## Mo$_7$B$_2$ (C2/m, no. 12)
r²SCAN results
volume: 13.5 Å³ per atom

## ZnRh$_2$O$_5$ (Pmn2$_1$, no. 31)
r²SCAN results
energy of formation: -1.11 eV per atom

## HgSnSe(001) slab (Cmme, no. 67)
r2SCAN+rVV10 results
surface energy: 0.31 J/m²

## Cu$_3$Cd$_2$Mn$_3$Tc$_8$O$_{24}$ (Pm$\bar{3}$, no. 200)
r2SCAN+U results
density: 6.71 g/cm³
energy above competing phases: 60 meV/atom

## InTi$_3$S$_6$ (P$\bar{3}$1m, no. 162)
r²SCAN results
volume: 23.3 Å³ per atom

## Ba$_2$Sr$_2$MnFeTaWO$_{12}$(101) slab (P$\bar{4}$, no. 81)
r²SCAN results
surface energy: 1.08 J/m²

## YAg$_2$ScO$_4$ (P2/c, no. 13)
r²SCAN results
energy of formation: -2.47 eV per atom

## Cu$_2$InGaS$_4$ (I$\bar{4}$, no. 82)
r²SCAN results
energy of formation: -0.67 eV per atom

## Ca$_4$Cu$_2$Fe$_2$O$_9$ (Pmc2$_1$, no. 26)
r2SCAN+U results
energy of formation: -2.24 eV per atom

## CdIn$_2$PbAs$_4$(213) slab (I$\bar{4}$2m, no. 121)
r2SCAN+rVV10 results
surface energy: 0.74 J/m²

## NbNi$_3$Se$_5$ (P2$_1$/m, no. 11), nonmagnetic calculation
r2SCAN+rVV10 results
volume: 17.3 Å³ per atom

## SrCoMnN2 (Cc)
r²SCAN results
volume: 13.5 Å³ per atom

## CrIrSi$_2$ (P2$_1$/c, no. 14), nonmagnetic calculation
r²SCAN results
energy of formation: -0.36 eV per atom

## Mn3C2N (P-6m2)
r²SCAN results
gain of a non-collinear order over the lowest collinear one: 24.4 meV per magnetic atom
gain of a non-collinear order with the crystal held: 31.0 meV per magnetic atom
gain of a non-coplanar order over the lowest flat or collinear one: 0.0 meV per magnetic atom
gain of the lowest order found, collinear or not, over the try's own: 29.4 meV per magnetic atom
angle between the nearest spins that lie on no one line: 120 °
net moment per magnetic atom with spins free to turn: 0.00 μB

## Co$_2$Ge (Fmmm, no. 69)
r²SCAN results
energy of formation: 0.24 eV per atom

## Fe2MnAl (I4/mmm), (112) surface
r²SCAN results
work function: 4.65 eV